Simulation summary

formula & functional & nearest-neighbor Ni distance at the saddle point of the minimum-barrier hop [Å] & height above the topmost atom of the clean surface at the saddle point of the lowest-barrier hop [Å] & net atomic charge from Bader analysis at the saddle of the easiest hop [e] & absolute value of the Hirshfeld-projected spin moment on the adatom, easiest-hop TS [μ_B] \\
\hline
isolated Sn adatom on Ni(111) & RPBE & 2.51 & 2.11 & 0.44 & 0.12 \\